Simulation summary

formula & case & method & remark & result \\
\hline
a-HfO$_2$ with a surface OH coverage of 6.7 per nm² & tetraisopropoxohafnium adsorbed, 2.39 nm² cell, gas at 10 Pa & transition-state theory on rev-vdW-DF2//r2SCAN+rVV10 & not checked against measurements; one patch of a glass that a learned potential made & log10 θ$_{mol}$,eq (fractional, non-reactive) at 250 °C 0.0 \\
bare Cu(111) & reaction [C2H4S2]H* + HfCl4 → [C2H4S2]HfCl3* + HCl at a full inhibitor layer of 1,2-ethanedithiol (bound by ethanedithiol → C2H5S2* + ½ H2; 6.1 per nm²), 1.48 nm² cell & r2SCAN+rVV10 & an unconfirmed saddle & partial charge of the reacting S atom at the transition state from Bader analysis -0.56 e; partial charge of the reacting H atom at the transition state from Bader analysis 0.34 e; partial charge of the reacting Hf atom at the transition state from Bader analysis 2.37 e; partial charge of the reacting Cl atom at the transition state from Bader analysis -0.43 e \\
clean (100)-oriented TiN surface & MoCl5 adsorbed on a full inhibitor layer of diethyl disulfide (bound by Et2S2 → 2 C2H5S*; 2.8 per nm²), 1.78 nm² cell, gas at 10 Pa & transition-state theory on r2SCAN+rVV10 & not checked against measurements; its electronic state is in doubt; the adsorbed precursor is ionized, so this holds only at about one per cell; with estimated vibrations & log10 θ$_{mol}$,eq (fractional, non-reactive) at 400 °C -2.0 \\
a-SiO$_2$ with a surface OH coverage of 4.1 per nm² & reaction C2F3O2* + H2O → CF3COOH + OH* at a full inhibitor layer of CF3COOH (bound by CF3COOH + OH* → C2O2F3* + H2O; 3.4 per nm²), 1.45 nm² cell & HSE06-D3(BJ)//r2SCAN+rVV10 & r2SCAN+rVV10 missed its lab check on layers' densities and losses; an unconfirmed saddle; one patch of a glass that a learned potential made; the slab has a lower form & transition-state energy relative to the adsorbed state 0.77 eV; transition-state energy referenced to the reactants at infinite separation 0.25 eV \\
bare W(110) & reaction [C3H4F3S]* + Hf(NMe2)4 → NMe2* + [C3H4F3S]Hf(NMe2)3 (Hf(NMe2)4 = tetrakis(dimethylamido)hafnium) at a full inhibitor layer of CF3C2H4SH (bound by CF3C2H4SH → C3H4SF3* + ½ H2; 6.1 per nm²), less one molecule per cell,, 1.48 nm² cell, gas at 10 Pa & transition-state theory on optB88-vdW//r2SCAN+rVV10 & not checked against measurements; an inhibitor lifts off the surface, over an unknown barrier; from a constrained structure, not a true saddle; the final products' energy is unknown; the reference layer relaxed to a lower form; with estimated vibrations & log10(net TOF / s⁻¹) at 150 °C, without competing reactions -79.5; log10(net TOF / s⁻¹) at 250 °C, without competing reactions -65.6; log10(net TOF / s⁻¹) at 350 °C, without competing reactions -56.1 \\
pristine Ru(0001) & H2O adsorbed on a full inhibitor layer of methanethiol (bound by MeSH → CH3S* + ½ H2; 6.3 per nm²), 1.57 nm² cell & optB88-vdW//r2SCAN+rVV10 & r2SCAN+rVV10 missed its lab check on layers' densities and losses & energy of molecular adsorption, with negative values meaning bound -0.45 eV \\